underdense amorphous InGaZnO4 of density 4.75 g/cm³, O atom (neighbours Ga at 1.82 Å (which has 3 O), Zn at 1.96 Å (4 O), In at 2.06 Å (4 O); 2.75 Å from the defect) at an O vacancy holding one H (charge 0; as H on metal; the missing O was bonded to 2 In and 1 Ga; nearest metals Ga at 1.8 Å, In at 2.2 Å, In at 2.4 Å, Ga at 3.3 Å and Zn at 3.3 Å) by LAK on r2SCAN geometries (remark: not checked against measurements; a learned potential made the glass; it may ionize in a larger cell; this form is never the stable one in HSE06) → isotropic ¹⁷O hyperfine coupling -65.4 MHz, principal ¹⁷O hyperfine value (smallest in size) -59.2 MHz, principal ¹⁷O hyperfine value (middle in size) -59.7 MHz, principal ¹⁷O hyperfine value (largest in size) -77.3 MHz